compound  system  method  remark  transition-state energy referenced to the reactants at infinite separation [eV]  reaction barrier from the adsorbed state [eV]  transition-state destabilization by the inhibitor (positive if raised), inhibited minus uninhibited surface at their respective best sites [eV]  reaction energy to the adsorbed products, relative to the separated reactants [eV]
clean W(110)  reaction Hf(NMe2)4 → C8H23HfN4* + H* (by C-H scission; Hf(NMe2)4 = tetrakis(dimethylamido)hafnium) at a full inhibitor layer of 1-hexene (bound by BuCHCH2 → C6H11* + ½ H2; 3.4 per nm²), less one molecule per cell,, supercell area of 1.48 nm²  optB88-vdW//r2SCAN+rVV10  not checked against measurements  -0.08  1.08  2.85  -0.75